Calculated properties

We ran TASK on V_O near the amorphous-Al$_{2}$O$_{3}$/SnO(001) interface (4.9 Å from interface 2 in a-Al$_{2}$O$_{3}$, coordinated by 3 Al) (remark: one site in one model; one charge is only metastable; the same calculation in HSE06 missed its lab check) and found that its thermodynamic charge transition level ε(+1/0) referenced to the SnO valence band maximum is -0.44 eV.